Simulation summary

GGA-PBE gives Pb2ZrTiO6 [#25] (uniaxial [001] strain of -2%) a longest Pb bond length in the first coordination shell of 2.572 Å and an average strain perpendicular to the loading direction of 0.511 %.